bare (111)-oriented platinum surface, ordered monolayer of the sulfonic acid C18H38O3S (R-SO3H → RSO3* + ½ H2, R = octadecyl), coverage 4.28 molecules nm⁻², 2 per surface cell
functional: rev-vdW-DF2
remark: not checked against measurements
surface work function prior to functionalisation: 5.98 eV

bare Al(111), ordered monolayer of the phosphonic acid C11H25O3P (R-PO(OH)2 → RPO3H* + ½ H2, R = undecyl), 4.15 molecules per nm², 2 per cell
functional: rev-vdW-DF2
remark: not checked against measurements
surface work function prior to functionalisation: 4.23 eV

bare (111)-oriented iridium surface, ordered monolayer of the phosphonic acid C2H7O3P (R-PO(OH)2 → RPO3H* + ½ H2, R = ethyl), coverage 5.24 molecules nm⁻², 1 per surface cell
functional: r2SCAN+rVV10 on rev-vdW-DF2 geometries
remark: not checked against measurements
surface work function prior to functionalisation: 5.64 eV

bare (110)-oriented tantalum surface, ordered monolayer of the sulfonic acid C6H6O3S (R-SO3H → RSO3* + ½ H2, R = phenyl), coverage 5.21 molecules nm⁻², 2 per surface cell
functional: optB88-vdW on rev-vdW-DF2 geometries
remark: not checked against measurements; noisy by about 0.05 eV
surface work function prior to functionalisation: 4.99 eV